compound; space group; method; result
FePd4Ni4; I4/mmm; BEEF-vdW; total magnetic moment per atom 0.78 μB per atom
Au2AlGaO4; R-3m; HSE06; calculated direct gap Eg,dir 2.623 eV